{"formula": "beta-Ga2Se3", "case": "+2% [001] uniaxial strain", "xc": "r²SCAN", "hole mass (harmonic mean over directions) [m_e]": 0.421, "energy relative to the unstrained cell [meV/atom]": 2.147, "uniaxial stress, positive in tension [GPa]": 1.432}
{"formula": "FeSbSe", "sg": "P21/c", "case": "biaxial ε∥ = -2.4%, (001) plane", "xc": "r²SCAN", "hole mass (harmonic mean over directions) [m_e]": 0.843, "energy relative to the unstrained cell [meV/atom]": 20.80, "mean in-plane stress, positive in tension [GPa]": -8.013}
{"formula": "BiO4Ta", "sg": "I41/amd", "xc": "PBEsol", "hole mass (harmonic mean over directions) [m_e]": 0.740, "shear modulus (Hill average) [GPa]": 34.18, "Young's modulus (Hill average) [GPa]": 93.93, "elastic constant C11 [GPa]": 211.3, "elastic constant C12 [GPa]": 58.29}
{"formula": "K4Pt2SeTe3", "sg": "Cm", "case": "biaxial ε∥ = +0.8%, (100) plane", "xc": "TASK", "remark": "doubtful", "hole mass (harmonic mean over directions) [m_e]": 1.553}
{"formula": "HfZrS3Se", "sg": "Pm", "xc": "rev-vdW-DF2", "remark": "doubtful: two programs disagree under rev-vdW-DF2", "hole mass (harmonic mean over directions) [m_e]": 0.421}
{"formula": "Ga5AlP4As2", "sg": "Cm", "xc": "TPSS", "hole mass (harmonic mean over directions) [m_e]": 0.213}
{"formula": "α-cristobalite GeO2", "sg": "P41212", "case": "-2.4% uniaxial strain along [110], other dimensions held", "xc": "PBEsol", "remark": "doubtful", "hole mass (harmonic mean over directions) [m_e]": 2.552}
{"formula": "Ag3F7Ge", "sg": "R3m", "xc": "HSE06", "remark": "doubtful", "hole mass (harmonic mean over directions) [m_e]": 3.416}
{"formula": "chalcopyrite AgGaS2", "case": "biaxial ε∥ = -0.8%, (100) plane", "xc": "r²SCAN", "hole mass (harmonic mean over directions) [m_e]": 0.537, "energy relative to the unstrained cell [meV/atom]": 0.628, "mean in-plane stress, positive in tension [GPa]": -0.551}
{"formula": "Hg3S4Sn", "sg": "P-43m", "case": "biaxial ε∥ = +2%, (001) plane", "xc": "v2-sregTM", "remark": "doubtful", "hole mass (harmonic mean over directions) [m_e]": 1.164}
{"formula": "C5H4P2O3Se2", "sg": "P-1", "xc": "r2SCAN+D3(BJ)", "hole mass (harmonic mean over directions) [m_e]": 2.014}
{"formula": "CdInLiSe3", "sg": "Cm", "case": "biaxial ε∥ = +2%, (010) plane", "xc": "PBEsol+D3(BJ)", "remark": "doubtful", "hole mass (harmonic mean over directions) [m_e]": 0.403}
{"formula": "C2Cl4N3P", "sg": "Cmcm", "xc": "LDA", "hole mass (harmonic mean over directions) [m_e]": 1.859}
{"formula": "ScNbO4", "sg": "I41/amd", "xc": "PBEsol", "hole mass (harmonic mean over directions) [m_e]": 1.355}
{"formula": "GaLiPtTi", "sg": "F-43m", "case": "using the LiZrPtGa cell parameters", "xc": "TASK", "hole mass (harmonic mean over directions) [m_e]": 0.898, "median energy of the optical transitions [eV]": 2.803}
{"formula": "AlAsSSi", "sg": "P3m1", "xc": "LAK", "hole mass (harmonic mean over directions) [m_e]": 0.575, "median energy of the optical transitions [eV]": 5.537}